Formula, Case, Method, Remark, Result
H-passivated Si(100)-2×1 surface made up of H–Si–Si–H dimers, "band of the wag of CH2 bonded to C and N (mixed with the umbrella of CH3 bonded to C; one mode per cell) at the reacting site after the step Si-H* + Hf(NEtMe)4 → Si-NEtMe* + HfH(NEtMe)3, cell area 1.2 nm²", DFT (PBEsol), "not checked against measurements; the product may have lower forms; rough, from few k-points", IR band intensity per simulation cell (sum over both field directions parallel to the surface) 1.7 km/mol
hydroxylated (111) surface of bixbyite In2O3 with a bridging OH density of 3.4 nm⁻², "band of the skeletal bend at Si bonded to three C and O (mixed with the skeletal bend at In bonded to six O; antisymmetric In-O stretch of O bonded to two In and Si; the higher in wavenumber of 2 such; one mode per cell) at the reacting site after the step O-H* + SiMe3(NMe2) → O-SiMe3* + HNMe2, cell area 1.8 nm²", r2SCAN+rVV10, "not checked against measurements; noisy force constants; the product may have lower forms; less sure, as it couples to atoms that were held", surface-normal component of the infrared intensity per cell 0.7 km/mol
β-Si3N4(0001) functionalized with NH2 at 6.0/nm² and NH at 6.0/nm², "band of the wag of CH2 bonded to C and Si (mixed with the rock of CH3 bonded to C; one mode per cell) at the reacting site after the step N-H* + Si(nPr)Cl3 → N-Si(nPr)Cl2* + HCl, cell area 1.5 nm²", r2SCAN+rVV10, not checked against measurements; the product may have lower forms, surface-normal component of the infrared intensity per cell 0.4 km/mol
hydroxylated (-111) surface of monoclinic HfO2 with 2.3 terminal OH/nm² and 2.3 bridging OH/nm², "band of the bend of OH bonded to two Hf (the lower in wavenumber of 2 such; 2 modes per cell) at the reacting site before the step O-H* + HfBr4 → O-HfBr3* + HBr, cell area 1.3 nm²", rev-vdW-DF2, not checked against measurements, surface-normal component of the infrared intensity per cell 49 km/mol
"Ge(100)-(2×1), with one H on each dimer atom", "band of the antisymmetric deformation of CH3 bonded to N (mixed with the antisymmetric deformation of CH3 bonded to C; scissor of CH2 bonded to C and N; the higher in wavenumber of 2 such; 4 modes per cell) at the reacting site after the step Ge-H* + Hf(NEtMe)4 → Ge-Hf(NEtMe)3* + HNEtMe, 1.3 nm² cell", rev-vdW-DF2, not checked against measurements; the product may have lower forms, surface-normal component of the infrared intensity per cell 3.8 km/mol
OH-terminated amorphous SiO2 (4.1 OH nm⁻²), "band of the N-C stretch of CH2 bonded to C and N (mixed with the rock of CH3 bonded to C; C-C stretch of CH3 bonded to C; one mode per cell) at the reacting site after the step O-H* + Hf(NEtMe)4 → O-Hf(NEtMe)3* + HNEtMe, cell area 1.5 nm²", rev-vdW-DF2, "not checked against measurements; one small patch, and a learned potential made the glass; the product may have lower forms", surface-normal component of the infrared intensity per cell 11 km/mol
bare AlN(10-10), "band of the umbrella of CH3 bonded to N (mixed with the antisymmetric deformation of CH3 bonded to N; the lower in wavenumber of 2 such; one mode per cell) at the reacting site after the step SiMe3(NMe2) → SiMe3* + NMe2*, 0.9 nm² cell", DFT (PBEsol), not checked against measurements; the product may have lower forms, surface-normal component of the infrared intensity per cell 0.5 km/mol